DFT results

formula	symmetry	method	volume [Å³ per atom]
La8Ag2Zn	C2/m, no. 12	r²SCAN	32